{"formula": "SnIn₂Au₇Sb₂", "sg": "C2/m", "xc": "DFT (r2SCAN)", "mean net atomic charge of Au from Bader analysis [e]": -0.45, "mean net atomic charge of In from Bader analysis [e]": 0.79, "mean net atomic charge of Sn from Bader analysis [e]": 0.79, "mean net atomic charge of Sb from Bader analysis [e]": 0.37}
{"formula": "InY₃Ge", "sg": "Fmm2", "xc": "DFT (r2SCAN)", "mean net atomic charge of Y from Bader analysis [e]": 1.46, "mean net atomic charge of In from Bader analysis [e]": -2.11, "mean net atomic charge of Ge from Bader analysis [e]": -2.26}
{"formula": "Rb3Cr2SnBr9", "sg": "P-3m1", "xc": "r²SCAN+U+rVV10", "mean net atomic charge of Rb from Bader analysis [e]": 0.88, "mean net atomic charge of Cr from Bader analysis [e]": 1.24, "mean net atomic charge of Sn from Bader analysis [e]": 1.23, "mean net atomic charge of Br from Bader analysis [e]": -0.71}
{"formula": "Hf4PtGe", "sg": "P4/mcc", "xc": "DFT (r2SCAN)", "mean net atomic charge of Hf from Bader analysis [e]": 0.92, "mean net atomic charge of Pt from Bader analysis [e]": -2.03, "mean net atomic charge of Ge from Bader analysis [e]": -1.66}
{"formula": "Ga₄Pd₅Sr₂", "sg": "Fmmm", "xc": "DFT (r2SCAN)", "mean net atomic charge of Sr from Bader analysis [e]": 1.42, "mean net atomic charge of Pd from Bader analysis [e]": -0.75, "mean net atomic charge of Ga from Bader analysis [e]": 0.22}
{"formula": "BaIn2HfF8", "sg": "P2/m", "xc": "DFT (r2SCAN)", "mean net atomic charge of Ba from Bader analysis [e]": 1.74, "mean net atomic charge of In from Bader analysis [e]": 0.94, "mean net atomic charge of Hf from Bader analysis [e]": 2.91, "mean net atomic charge of F from Bader analysis [e]": -0.82}
{"formula": "NbAuB", "sg": "Cmcm", "xc": "DFT (r2SCAN)", "mean net atomic charge of Nb from Bader analysis [e]": 1.39, "mean net atomic charge of Au from Bader analysis [e]": -0.55, "mean net atomic charge of B from Bader analysis [e]": -0.84}
{"formula": "Nb₂Ga₂Cu₃CaO₁₂", "sg": "Pn-3", "xc": "r²SCAN+U", "mean net atomic charge of Ca from Bader analysis [e]": 1.61, "mean net atomic charge of Cu from Bader analysis [e]": 1.22, "mean net atomic charge of Ga from Bader analysis [e]": 2.04, "mean net atomic charge of Nb from Bader analysis [e]": 2.87, "mean net atomic charge of O from Bader analysis [e]": -1.26}